First-principles data

With PBEsol, we obtain for the Nb_Hf defect in Hf2AlGe4 in P-4m2 (1 in every 8 substituted) a near-Fermi-level density of states (DOS, window half-width ≈ 0.4 eV) of 0.261 states/eV per atom. Calculations on the Ag_Sn defect in hexagonal Ni3Sn (1 in every 6 substituted) with r2SCAN-L yield a near-Fermi-level density of states (DOS, window half-width ≈ 0.4 eV) of 1.150 states/eV per atom. Calculations on Cd3PbSnSe2Te3 in C2 with PBEsol yield a volume of 27.1 Å^3/atom. Calculations on CaMg2Co9 in C2/m with r²SCAN yield a near-Fermi-level density of states (DOS, window half-width ≈ 0.4 eV) of 0.792 states/eV per atom, a DOS spin polarization near EF of -64.69 % and a largest local spin magnetic moment μ_spin of 1.927 Bohr magnetons. With PBEsol, we obtain for the Rh_Ge defect in Gd2GeO5 in P21/c (1 in every 4 substituted) a lattice constant a of 9.309 Å, a b lattice parameter of 7.082 Å, a unit-cell parameter c of 6.685 Å, a mean distance between the dopant and its 4 nearest neighbours of 1.926 Å and a volume change per atom of -1.308 %. With r²SCAN, we obtain for the neutral O_i defect in Ta2Pd9Te in P4/mmm (24-atom supercell, referenced to the pure elements) a formation enthalpy of -0.95 eV. Calculations on VWSn in I4/mmm with r²SCAN yield a bulk modulus B of 154 GPa. Calculations on the (100) surface of ScRh2Si2 in I4/mmm (7.9 Å film) with PBEsol yield an E_surf of 2.16 J m-2. Calculations on the Al_Ge defect (site 2 of 3) in Ge3Sb2SeTe5 in P1 (1 in every 9 substituted) with HSE06 yield a near-Fermi-level density of states (DOS, window half-width ≈ 0.4 eV) of 0.230 states/eV per atom. Calculations on SrPdP in P63/mmc with PBEsol (remark: without LO-TO splitting) yield a highest-frequency Γ mode without LO–TO splitting of 317 1/cm. Calculations on Zr2O in P42/mnm with MS-B86bl yield a volume of 16.1 Å^3/atom. Calculations on Au5Zn2Al2 in C2/m with PET-OMAD-S (machine-learned potential) yield a volume of 16.4 Å^3/atom.